Simulation summary

Within MGGAC, NbCu3 (Pm-3m, No. 221) (with the lattice vectors of NbRu3) (remark: doubtful) is found to have a D(E) averaged from about 0.2 eV below to about 0.2 eV above E_F of 1.655 states/eV per atom and a largest local magnetic moment (spin contribution) of 0.003 Bohr magnetons.

Within SOGGA, Y2Co2CSn2 (C2/m, No. 12) is found to have a D(E) averaged from about 0.2 eV below to about 0.2 eV above E_F of 0.612 states/eV per atom.

V6RuCo (Pm-3, No. 200) (-1% uniaxial deformation along [001]) was studied in DFT-PBEsol, where its D(E) averaged from about 0.2 eV below to about 0.2 eV above E_F equals 0.879 states/eV per atom, its strain energy equals 1.461 meV per atom and its uniaxial stress (tension positive) equals -3.560 GPa.

InAl3N3As (Cm) was studied in DFT-HSE06, where its D(E) averaged from about 0.2 eV below to about 0.2 eV above E_F equals 0.116 states/eV per atom.

Within rSCAN, Bi2RuAlO6 (R-3, No. 148) is found to have a D(E) averaged from about 0.2 eV below to about 0.2 eV above E_F of 0.418 states/eV per atom, an electron spin polarization in an energy window around E_F of -99.87 % and a largest local magnetic moment (spin contribution) of 0.768 Bohr magnetons.

Within DFT-r2SCAN, W7Ni (I4/mmm, No. 139) (remark: doubtful: the average over energy may be far from the value at the Fermi level itself, and can even change the other way) is found to have a D(E) averaged from about 0.2 eV below to about 0.2 eV above E_F of 0.649 states/eV per atom.

Cu3Mg (Pm-3m, No. 221) was studied in HSE03, where its D(E) averaged from about 0.2 eV below to about 0.2 eV above E_F equals 0.255 states/eV per atom.

Within DFT (LDA), Al3As2Sb (P-3m1) is found to have a D(E) averaged from about 0.2 eV below to about 0.2 eV above E_F of 0.333 states/eV per atom.

Rh3Ir5 (I-4m2, No. 119) was studied in DFT-r2SCAN, where its D(E) averaged from about 0.2 eV below to about 0.2 eV above E_F equals 1.022 states/eV per atom.

Cd2WNbN4 (P-6m2) (at 10 GPa) was studied in TPSS, where its D(E) averaged from about 0.2 eV below to about 0.2 eV above E_F equals 0.347 states/eV per atom.

Y2WMoGe2C (Cm) (+1.5% uniaxial strain along [001]) was studied in DFT-PBEsol (remark: doubtful: the average over energy may be far from the value at the Fermi level itself, and can even change the other way), where its D(E) averaged from about 0.2 eV below to about 0.2 eV above E_F equals 0.271 states/eV per atom.

Rh3Co4Ni (Pm) (+6.75% shear strain between [100] and [010]) was studied in BEEF-vdW, where its D(E) averaged from about 0.2 eV below to about 0.2 eV above E_F equals 1.318 states/eV per atom, its electron spin polarization in an energy window around E_F equals -27.48 % and its largest local magnetic moment (spin contribution) equals 1.835 Bohr magnetons.

BaMgAgGa (R3m, No. 160) (+1.2% uniaxial deformation along [0001]) was studied in DFT-PBEsol, where its D(E) averaged from about 0.2 eV below to about 0.2 eV above E_F equals 0.636 states/eV per atom, its Fermi-surface average of v_F equals 3.584 10⁵ m/s and its uniaxial stress (tension positive) equals 0.531 GPa.

B2 PdAl (Pm-3m) (+0.8% biaxial strain in the (001) plane) was studied in DFT-r2SCAN, where its D(E) averaged from about 0.2 eV below to about 0.2 eV above E_F equals 0.300 states/eV per atom and its Fermi-surface average of v_F equals 10.99 10⁵ m/s.

Within DFT-PBEsol, IrNiSi (P4/nmm, No. 129) (at 6 GPa) is found to have a D(E) averaged from about 0.2 eV below to about 0.2 eV above E_F of 0.755 states/eV per atom.

Within SCAN+rVV10, Pd5GaP (P4/mmm, No. 123) is found to have a D(E) averaged from about 0.2 eV below to about 0.2 eV above E_F of 0.119 states/eV per atom.

Within mBEEF, alpha-titanium is found to have a D(E) averaged from about 0.2 eV below to about 0.2 eV above E_F of 0.939 states/eV per atom and a Fermi-surface average of v_F of 3.136 10⁵ m/s.

Ni6Ga2Al (C2/m, No. 12) was studied in r2SCAN+rVV10, where its D(E) averaged from about 0.2 eV below to about 0.2 eV above E_F equals 0.769 states/eV per atom.

FeAlGe (P4/nmm, No. 129) was studied in WC, where its D(E) averaged from about 0.2 eV below to about 0.2 eV above E_F equals 0.601 states/eV per atom.

CuSi (Immm, No. 71) was studied in r2SCAN+rVV10, where its D(E) averaged from about 0.2 eV below to about 0.2 eV above E_F equals 0.241 states/eV per atom and its Fermi-surface average of v_F equals 8.627 10⁵ m/s.

La2TiZnAs2O2 (P-4m2, No. 115) (-1.5% uniaxial deformation along [100]) was studied in DFT-PBEsol, where its D(E) averaged from about 0.2 eV below to about 0.2 eV above E_F equals 0.530 states/eV per atom, its strain energy equals 1.687 meV per atom and its uniaxial stress (tension positive) equals -1.985 GPa.

Within DFT (LDA), Sc4AsTeSeS (P2/m, No. 10) (with the lattice vectors of Sc4SbTeSeS) is found to have a D(E) averaged from about 0.2 eV below to about 0.2 eV above E_F of 0.541 states/eV per atom.

Within HSE12s, Hf2Mn (C2/m, No. 12) (remark: doubtful: a missing or small moment may come from starting with too little spin, or none) is found to have a D(E) averaged from about 0.2 eV below to about 0.2 eV above E_F of 0.903 states/eV per atom.

Within DFT-PBEsol, TaCu8 (I4/mmm, No. 139) is found to have a D(E) averaged from about 0.2 eV below to about 0.2 eV above E_F of 0.375 states/eV per atom.